DFT results

According to OFR2, WMoSn in I4/mmm (at 3 GPa) has a near-Fermi-level density of states (DOS, window half-width ≈ 0.2 eV) of 0.304 states/eV per atom.
At the PBEsol level, Al6MoWCo4 in I4/mmm (on the lattice of Ti6MoWCo4) shows a near-Fermi-level density of states (DOS, window half-width ≈ 0.4 eV) of 0.740 states/eV per atom, a spin polarization P close to the Fermi level of 4.66 % and a largest atomic spin magnetic moment of 0.418 μ_B.
According to MACE-MPA-0 (machine-learned potential), CdIn2SiN4 in I-42m has a lowest zone-center optical phonon frequency (negative if imaginary) of 106.6 cm-1.
According to HSE06, BaPdCuGa in R3m (-3% biaxial strain in the (0001) plane) has a mean atomic volume of 22.8 Å³ per atom.
At the PBEsol level, SrCaMgTeO6 in Cm shows a mean atomic volume of 12.1 Å³ per atom.
At the HSE06 level, Ge2Si3C2 in R3m (at 2 GPa) shows a calculated electronic band gap of 0.00 eV.
At the N12 level, SrTaO3 in P4/mbm shows an enthalpy of formation of -2.80 eV atom⁻¹.
At the PBEsol level, Zn3HgSe4 in Cm shows a calculated electronic band gap of 0.46 eV.